{"compound": "ZnCu2Zr", "space_group": "Fm-3m", "method": "rMS-RPBEl", "ΔH_f [eV/atom]": -0.26}
{"compound": "GaAgGeO4", "space_group": "I-4", "method": "TPSS", "ΔH_f [eV/atom]": -1.40}